DFT results

Compound, Symmetry, System, Functional, Remark, Result
alpha-Al2O3, R-3c, "C on Al's site next to interstitial O, charge -1, C1 symmetry, atom: the defect's C, with 3 O as neighbours", r2SCAN, -, highest single-atom vibrational wavenumber with all other atoms frozen 1612 cm^-1; middle principal Einstein frequency of the atom with the rest of the lattice held fixed 998 cm^-1; lowest principal Einstein frequency of the atom with the rest of the lattice held fixed 669 cm^-1
oxygen vacancy near the interface of silicon (001) with Si4O5N2, -, "4.7 Å into the amorphous Si4O5N2 from interface 1, total charge 0, reaction: among the atoms of Si-Si + H2O, a step that breaks O-H and forms Si-H", r²SCAN+rVV10, one path at one site in one model; may include a change elsewhere in the stack; not checked against measurements, EIS relative to neutral site + H2O(g) -0.26 eV; relative energy of the final state (zero: separated neutral site and H2O gas molecule) -3.55 eV
the gas-phase reaction Al(C2H5)2F → AlH(C2H5)F + C2H4, -, -, CCSD(T)//PBE0-D3(BJ), the same calculation in ωB97M-V missed its lab check, enthalpy change for the reaction at 298 K 117.4 kJ mol⁻¹
ZnInGaO4, "R3m, no. 160", "P_O, at the 3a Wyckoff position with 3 Ga nearest neighbours, average distance 1.91 Å", DD-RSH-CAM, a lower state may be missing; the host's gap may be too wide; this method missed its lab check, ε(+1/-1) − Ev 4.07 eV; Ec − ε(+1/-1) 0.40 eV
a-Si3N4 slab terminated by NH2 (4.3 nm⁻²) and NH (4.3 nm⁻²), -, "MoF6 adsorbed on a full inhibitor layer of acetic acid (bound by AcOH + NH2* → C2H3O2* + NH3; 4.3 per nm²), less one molecule per cell,, surface cell area 1.16 nm²", transition-state theory on optB88-vdW//r²SCAN+rVV10, not checked against measurements; one patch of a glass that a learned potential made; the slab has a lower form; with estimated vibrations, Arrhenius activation energy for molecular desorption (400 °C) 0.75 eV; common logarithm of k_des in s⁻¹ for the molecularly adsorbed species leaving intact at 250 °C 9.9; common logarithm of k_des in s⁻¹ for the molecularly adsorbed species leaving intact at 400 °C 11.6; common logarithm of k_des in s⁻¹ for the molecularly adsorbed species leaving intact at 550 °C 12.6
diamond cubic Si, -, "Co_Si, charge 0, spin 1/2, about C3v symmetry, nucleus: Si with 1 Co at 2.31 Å and 3 Si at 2.35 Å, 2.31 Å from the atom with the most spin", r²SCAN on HSE06 geometries, not fully relaxed; may be spin-contaminated; the isotropic part lacks core polarization, ²⁹Si a_iso -59.4 MHz; ²⁹Si anisotropic HFCC A_aniso (A∥ = A_iso + 2A_aniso) -13.7 MHz
gas-phase EI fragmentation PtBr(CO)2 + e⁻ → [Pt(CO)2]⁺ + Br + 2e⁻, -, -, r²SCAN-D4//ωB97X-D3(BJ), not checked against measurements, 0 K thermochemical threshold energy 11.17 eV
otherwise H-saturated 2×1 Si0.25Ge0.75(001) surface, -, "band of the antisymmetric Ge-H stretch of GeH3 bonded to Si (4 modes per cell) at the reacting site after the step Ge2H6(g) → GeH3* + GeH3* (at the two atoms of one dimer (bare Si and bare Si)), 2.5 nm² surface cell", rev-vdW-DF2, not checked against measurements; the product may have lower forms, out-of-plane IR intensity per cell 18 km/mol
COOH* on W(110), -, -, RPBE//rev-vdW-DF2, the same calculation in rev-vdW-DF2 missed its lab check, "reaction energy to form it from the gases H2O, CH4 and H2 1.41 eV"
Cu2O(100) with 5.6 bridging OH per nm² (a model of copper's native oxide), -, "reaction O-H* + Ru(tmm)(CO)3 → O-Ru(CO)3(tmm·H)* (Ru(tmm)(CO)3 = tricarbonyl(trimethylenemethane)ruthenium) at a full inhibitor layer of ethanol (bound by EtOH + OH* → C2H5O* + H2O; 5.6 per nm²), less one molecule per cell,, 1.43 nm² cell", rev-vdW-DF2//r²SCAN+rVV10, not checked against measurements, "ETS relative to the separated reactants 1.63 eV; activation barrier from the adsorbed state 2.18 eV; shift of the transition-state energy by the inhibitor, inhibited less uninhibited surface, each at its best site 1.24 eV; ΔE_rxn (separated reactants → adsorbed products) 1.11 eV"
Mo(acac)2(ad) + O(ad) → Mo(CH3C(O)CC(CH3)O)(acac)(ad) + OH(ad) on the (110) face of molybdenum, -, acac: acetylacetonate, optB88-vdW//rev-vdW-DF2, "the same calculation in rev-vdW-DF2 missed its lab check; the barrier may be too low, as DFT didn't follow the whole path", Ea relative to separately adsorbed reactants 1.70 eV
"free-standing ZrO2 slab (parent phase: tetragonal P42/nmc, orientation: (001), cation layers: 6)", -, "indices for (a, b, c) = (3.6, 3.6, 5.2) Å, 2 HF(ads) per 26 Å² on each side", r²SCAN+rVV10, not checked against measurements; it may have no barrier to the lower form; sensitive to the arrangement of H; only metastable, "absolute vacuum-level difference between the two surfaces 0.01 eV; IE shift vs. bare film (from bulk Ev, avg. of both faces) -0.06 eV"
wurtzite GaN, -, "Li_Ga, charge -1, spin 1/2, about C3v symmetry, nucleus: N with 3 Ga at 1.88 to 1.90 Å and 1 Li at 1.96 Å, 3.44 Å from the atom with the most spin, mean of 3 alike", r²SCAN on HSE06 geometries, -, ¹⁴N NQCC -1.98 MHz; spin density integrated over the atom's Voronoi cell 0.034 electrons
CHCHCHC* on Co(0001), -, -, RPBE//rev-vdW-DF2, the same calculation in rev-vdW-DF2 missed its lab check, "formation energy (reference species: CH4(g), H2(g)) 5.85 eV"
an isolated pair of neutral Kr and I atoms, -, "lowest electronic state found, head-on collision, by centre-of-mass energy", scalar-relativistic CCSD(T), not checked against measurements, r_min(E = 1 eV) 2.627 Å; r_min(E = 3 eV) 2.308 Å; r_min(E = 10 eV) 1.940 Å; r_min(E = 30 eV) 1.594 Å; r_min(E = 100 eV) 1.247 Å; r_min(E = 300 eV) 0.953 Å
"Sb-doped SnO2 (P42/mnm, 3.12% of Sn sites substituted, 8.6×10²⁰ cm⁻³)", -, "periodically doped with neutral impurities, r2SCAN cell parameters from before doping, excluding SOC", HSE06 on r²SCAN geometries, not checked against measurements, "shift of the valence band maximum on doping, referenced to the host atomic cores -0.034 eV; Bloch character retained by the valence band edge 98 %; Sb character of the VBM 0.0 %; dopant-induced CB edge shift (host-core reference) -0.225 eV; unfolded weight at the conduction band edge Ec 98 %; antimony character of the conduction band edge 4.1 %"
clean ruthenium (0001) surface, -, "trichloro(cyclopentadienyl)hafnium adsorbed on a full inhibitor layer of aniline (bound by aniline → C6H6N* + ½ H2; 1.9 per nm²), less one molecule per cell,, surface cell area 1.57 nm²", transition-state theory on r²SCAN+rVV10, not checked against measurements; with estimated vibrations, Arrhenius activation energy for molecular desorption (250 °C) 2.63 eV; log10 of the pre-exponential factor for molecular desorption in s⁻¹ at 250 °C 19.1; common logarithm of k_des in s⁻¹ for the molecularly adsorbed species leaving intact at 150 °C -12.2; common logarithm of k_des in s⁻¹ for the molecularly adsorbed species leaving intact at 250 °C -6.2; common logarithm of k_des in s⁻¹ for the molecularly adsorbed species leaving intact at 350 °C -2.2
gas-phase dissociation SnMe(NH2)⁺ → SnMe + NH2⁺, -, -, ωB97M-V//ωB97X-D3(BJ), not checked against measurements, energy change on dissociation at 0 K 6.33 eV
wurtzite Zn0.67Mg0.33O with Sc on 4.17% of the cation sites and compensating vacancies on 2.08% of the cation sites, -, "stress-free, one quasi-random Zn29Mg16Sc2O48 cell, single domain", r²SCAN+rVV10, not checked against measurements; functionals disagree widely, e33 1.89 C/m2
H-covered 2×2 GaP(001) surface, -, "neutral C atom on P's site, 1 H/dimer, cell area 1.18 nm²", r²SCAN+rVV10, -, mean length of the C atom's bonds to the host (in the top atomic layer (a covered site)) 2.00 Å; mean length of the C atom's bonds to the host (in the top atomic layer (a threefold site next to one anion)) 1.94 Å; mean distance from C in the third atomic layer to its bonded host neighbours 2.00 Å; mean length of the C atom's bonds to the host (in the fifth atomic layer) 2.02 Å; mean length of the C atom's bonds to the host (in the seventh atomic layer) 2.01 Å; mean length of the C atom's bonds to the host (in the ninth atomic layer) 2.02 Å
"the intermediate in the aqueous cleavage of the Zn-O bond of Zn(OH)(H2O)2-OGa(OH)2(H2O) (a cluster model of an oxide of In, Ga, Zn or Sn, such as IGZO or ITO) by H3PO4", -, "3 further explicit waters, etchant at 1 mol/L, a path on which the metal first binds the new group; at this point: with the bond whole and a new group other than water on the metal", B3LYP-D4/C-PCM, -, Zn–O(leaving group) distance 2.064 Å
the gas-phase dissociative ionization e⁻ + GeCl4(py) → GeCl3(py)⁺ + Cl + 2 e⁻, -, py: pyridine, PBE0-D3(BJ)//ωB97X-D3(BJ), not checked against measurements, 0 K thermochemical threshold energy 9.08 eV
individual Cu ad-atom on Cu(100) whose topmost layer has one in four atoms replaced by Co, -, -, r²SCAN+rVV10, not checked against measurements; the added element's arrangement is assumed, hopping barrier along the easiest diffusion direction 0.609 eV; barrier for replacement of a surface-layer atom by the adatom (exchange process) 0.934 eV
dissociative electron capture by gaseous CrO2F2 to give CrO2F + F⁻, -, -, r²SCAN-D4//ωB97X-D3(BJ), not checked against measurements; the double hybrid and the other functionals disagree, 0 K thermochemical threshold energy 1.49 eV